DFT results

Compound; Symmetry; Method; Result
sodium niobium tungsten oxide (NaNbWO6); R3, No. 146; r2SCAN meta-GGA; "mass density 5.72 g/cm3; E_compound − E_competing phases 18 meV per atom; cohesive energy per atom 6.16 eV/atom"
KInCl; P4/nmm; r2SCAN+rVV10; "mass density 3.35 g/cm3; E_compound − E_competing phases 233 meV per atom; cohesive energy per atom 2.92 eV/atom; DOS at the Fermi level 0.26 per eV per atom"